formula & space group & case & method & remark & result \\
\hline
NiPt₂RuMo₄ & Amm2, orthorhombic & - & TM & - & density of states within about 0.2 eV of the Fermi energy 0.976 states/eV per atom \\
Sc2TaNbO8 & Pnc2 & at 12 GPa & WC & - & calculated bandgap 3.0 eV \\
ZnBe₃Te₃S & Ima2, orthorhombic & - & HSE12 & - & harmonic mean of the directional hole effective masses 0.330 m_0 \\
AlB₄NP₄ & R3m, rhombohedral & at 10 GPa & hybrid DFT (HSE06) & - & density of states within about 0.2 eV of the Fermi energy 0.141 states/eV per atom \\
Ba2YBiO2Te3 & Cm & - & MACE-MPA-0 (machine-learned potential) & - & min. optical phonon freq. at Γ (imag. as negative) 50.26 cm^-1 \\
Ru₂ScKO₆ & P4/mmm, tetragonal & at 12 GPa & r2SCAN+rVV10 & - & density of states within about 0.2 eV of the Fermi energy 0.498 states/eV per atom \\
Fe₇Co & Fm3̄m, cubic & - & HISS & - & calculated bandgap 0.0 eV \\
Ga₂Ru₃Ta₃ & R3m, rhombohedral & - & DFT (r2SCAN) & - & E_form -0.4 eV per atom \\
Co₇Ti₂ & C2/m, monoclinic & - & DFT (PBEsol) & doubtful: it relaxed to a cell whose proportions differ from the given one's by over 8% & E_form -0.2 eV per atom \\
TlSe-type In₀.₅Ga₀.₅Se & - & initialized in the I4cm phase & MACE-MPA-0 (machine-learned potential) & - & E_form -0.5 eV per atom \\
ordered Cd₀.₄Hg₀.₆S & R3m, rhombohedral & uniaxial [11̄00] strain of -2.4% & PET-MAD-S 1.6 (machine-learned potential) & - & strain energy per atom 1.660 meV/atom; uniaxial stress (tension positive) -0.828 GPa \\
ordered Sr₀.₅Ca₀.₅Mg₂O₃ & C2/m, monoclinic & +1.5% (001) biaxial strain, out-of-plane dimension fixed & DFT (PBEsol) & - & strain energy per atom 4.711 meV/atom; average in-plane stress (tensile positive) 4.445 GPa \\
ordered ScSe₀.₂Te₀.₈ & R3̄m, rhombohedral & - & hybrid DFT (HSE06) & - & E_form -1.3 eV per atom \\
CsHBr₂ & I4/mcm, tetragonal & - & DFT (PBEsol) & - & bulk modulus 11 GPa \\
YLi₂NaP₂ & P3̄m1, trigonal & - & DFT (r2SCAN) & - & me* 0.47 m_0 \\
Sn₂PdCu₄Ag & Pmm2, orthorhombic & - & DFT (PBEsol) & - & density of states within about 0.2 eV of the Fermi energy 0.304 states/eV per atom \\
Ni₂FeTe₄ & C2/m, monoclinic & +1% (100) biaxial strain, out-of-plane dimension fixed & DFT (PBEsol) & - & density of states within about 0.2 eV of the Fermi energy 0.814 states/eV per atom; near-EF spin polarization -16.26 %; largest atomic spin magnetic moment 0.667 Bohr magnetons; strain energy per atom 2.398 meV/atom; average in-plane stress (tensile positive) 2.042 GPa \\
Fr₂AsOF₅ & I4mm, tetragonal & at 1.5 GPa & PET-MAD-S 1.6 (machine-learned potential) & - & V/N 20 Å³ per atom \\
Bi₂TeO₆ & Aea2, orthorhombic & (001)-plane biaxial strain: +0.75% & hybrid DFT (HSE06) & - & calculated smallest direct gap 2.740 eV \\
Co₂Sc₂Mg₃ & C2/m, monoclinic & at the lattice parameters of Mg₃Y₂Co₂ & DFT (r2SCAN) & - & density of states within about 0.2 eV of the Fermi energy 0.596 states/eV per atom \\
VWFe4 & F-43m & - & SCAN & - & density of states within about 0.2 eV of the Fermi energy 0.726 states/eV per atom; near-EF spin polarization -0.18 %; largest atomic spin magnetic moment 2.234 Bohr magnetons \\
Ba4SnGe3O12 & P1 & +2% biaxial strain in the (001) plane, other dimensions held & TASK & - & calculated smallest direct gap 4.728 eV \\
NiZrSi₃ & Cmmm, orthorhombic & - & r2SCAN+rVV10 & - & density of states within about 0.2 eV of the Fermi energy 0.199 states/eV per atom \\
ordered Mg₀.₂₅Hg₀.₇₅S & R3m, rhombohedral & - & MS0 & - & E_form -0.5 eV per atom \\